Calculated properties

Within HSE06 hybrid DFT, Cu on Ti's site in anatase TiO2 (I41/amd) (charge -2, spin 1/2, about C2v symmetry, nucleus: Ti with 6 O at 1.86 to 2.01 Å, 3.71 Å from the atom with the most spin, mean of 2 alike) (remark: hardly checked against measurements for such a metal) is found to have a principal ⁴⁷Ti hyperfine value (smallest in size) of -0.48 MHz, a principal ⁴⁷Ti hyperfine value (middle in size) of -0.94 MHz, a principal ⁴⁷Ti hyperfine value (largest in size) of -1.81 MHz and a core-polarization part of the isotropic ⁴⁷Ti hyperfine coupling of 0.68 MHz.